Computed values

## NiTe5 in Cmmm
PBEsol+DMFT results
maximum long-time d-shell magnetic moment in the paramagnetic phase: 0.155 Bohr magnetons
highest instantaneous on-site magnetic moment of the d electrons: 0.991 Bohr magnetons
quasiparticle mass enhancement: 1.223